DFT results

r2SCAN+rVV10 predicts that PdSiBr7 (space group P-1) has a formation enthalpy of -0.62 eV atom⁻¹.
r2SCAN+rVV10 gives Pb2ThO4 (space group I4/mmm) a ρ of 9.60 g cm⁻³, a ΔE vs. competing phases of 35 meV atom⁻¹ and an E_coh of 5.93 eV atom⁻¹.
r2SCAN+rVV10 predicts that Gd(OH)2Br (space group P21/m) has a calculated lowest direct bandgap of 3.88 eV.
r2SCAN+rVV10 predicts that ordered Mg0.5Zn0.5Te (space group I-42d) has a formation enthalpy of -0.77 eV atom⁻¹.